r²SCAN gives HfZnPN (space group R-3m) a mean atomic volume of 15 Å3/atom.
r²SCAN predicts that SrAl2S4 (space group I-42d) has a mean atomic volume of 24 Å3/atom.